First-principles data

* YBi<sub>3</sub>Mn<sub>4</sub>O<sub>14</sub> [No. 155]: r²SCAN+U calculated least direct gap 1.05 eV
* K3NaZnP14 [P1]: DFT-HSE06 calculated least direct gap 2.89 eV